Q: What does PBEsol give for Si_As in aluminium arsenide (charge state -1)?
A: The silicon–aluminum distance for the 4 closest aluminum neighbors is 2.40 Å and the Si–Al bond-stretching force constant (4 nearest Al neighbours) is 7.3 eV/Å².